Computed values

[DFT (r2SCAN)] tetragonal Fe2NiInN (#123): relative change in magnetic moment per unit volumetric strain, (dM/M)/(dV/V) = 1.09, bulk modulus B = 166 GPa